{"compound": "orthorhombic GaNb4C2", "space_group": "Cmcm", "method": "DFT-r2SCAN", "magnetic moment [μB/atom]": 0.00}
{"compound": "orthorhombic LaTe5", "space_group": "Cmcm", "method": "r2SCAN+D4", "magnetic moment [μB/atom]": 0.00}
{"compound": "tetragonal Al2Y3", "space_group": "P4_2/mnm", "method": "DFT-r2SCAN", "magnetic moment [μB/atom]": 0.00}
{"compound": "tetragonal Fe2Ba2O5", "space_group": "P4/mmm", "method": "r2SCAN+U", "magnetic moment [μB/atom]": 0.00}
{"compound": "inverse perovskite SnCa3O", "method": "DFT-HSE06", "magnetic moment [μB/atom]": 0.00}
{"compound": "monoclinic YK3F6", "method": "r2SCAN0", "magnetic moment [μB/atom]": 0.00}
{"compound": "Ti(CO3)2", "space_group": "P21/c", "method": "DFT-r2SCAN", "magnetic moment [μB/atom]": 0.00}
{"compound": "Sc3ReO", "space_group": "R-3c", "method": "DFT-r2SCAN", "magnetic moment [μB/atom]": 0.00}
{"compound": "ZnSiSb2", "space_group": "I-42d", "method": "r2SCAN+rVV10", "magnetic moment [μB/atom]": 0.00}
{"compound": "rhombohedral MoMgF6", "space_group": "R-3", "method": "r2SCAN+U", "remark": "the magnetic order is undecided", "magnetic moment [μB/atom]": 0.25}
{"compound": "orthorhombic NbHfAs", "space_group": "Pnma", "method": "DFT-r2SCAN", "magnetic moment [μB/atom]": 0.00}
{"compound": "orthorhombic Pd3Ge2", "space_group": "Cmcm", "method": "r2SCAN+rVV10", "magnetic moment [μB/atom]": 0.00}
{"compound": "monoclinic HoNa2RbI6", "space_group": "C2", "method": "r2SCAN+rVV10", "remark": "4f moments left out", "magnetic moment [μB/atom]": 0.00}
{"compound": "tetragonal VMg2O4", "space_group": "I4_1/amd", "method": "DFT-HSE06", "remark": "the magnetic order is undecided", "magnetic moment [μB/atom]": 0.14}
{"compound": "cubic SnCoGe", "space_group": "F-43m", "method": "DFT-r2SCAN", "magnetic moment [μB/atom]": 0.00}
{"compound": "orthorhombic VO", "space_group": "Pmmn", "method": "r2SCAN+U", "magnetic moment [μB/atom]": 0.00}
{"compound": "NdTeF", "space_group": "P4/nmm", "method": "r2SCAN+rVV10", "remark": "4f moments left out", "magnetic moment [μB/atom]": 0.00}
{"compound": "tetragonal SnMg2Sc", "space_group": "I4/mmm", "method": "r2SCAN+rVV10", "magnetic moment [μB/atom]": 0.17}
{"compound": "monoclinic FeCu3Na4O8", "space_group": "P2/m", "method": "r2SCANh", "remark": "the magnetic order is undecided", "magnetic moment [μB/atom]": 0.00}
{"compound": "monoclinic SiTeS", "space_group": "P2_1/c", "method": "r2SCANh", "magnetic moment [μB/atom]": 0.00}
{"compound": "orthorhombic Co2CrB4", "space_group": "Immm", "method": "DFT-r2SCAN", "magnetic moment [μB/atom]": 0.00}
{"compound": "Sc6Al2N", "space_group": "Fm-3m", "method": "DFT-r2SCAN", "remark": "the magnetic order is undecided", "magnetic moment [μB/atom]": 0.09}
{"compound": "tetragonal NiSi3P4", "space_group": "I-42m", "method": "r2SCAN+rVV10", "magnetic moment [μB/atom]": 0.00}
{"compound": "LiBa2Ag3Bi4", "space_group": "P4mm", "method": "DFT-r2SCAN", "magnetic moment [μB/atom]": 0.00}